{"compound": "Mo adatom on pseudomorphic 2 ML Cu/Ru(0001)", "method": "r2SCAN+rVV10", "remark": "not checked against measurements; a lower site may have been missed; the adatom is metastable, as it's lower once it enters or rearranges the surface; a lower route may have been missed; functionals disagree on its spin; the added element's arrangement is assumed", "adatom–surface atom exchange barrier, E_ex [eV]": 0.448}
{"compound": "lone Mo adatom on the Bi-alloyed W(110) surface, with Bi in 25% of top-layer sites", "method": "DFT (PBEsol)", "remark": "not checked against measurements; the adatom is metastable, as it's lower once it enters or rearranges the surface; it may sink or react before it hops; the added element's arrangement is assumed", "adatom–surface atom exchange barrier, E_ex [eV]": 0.759}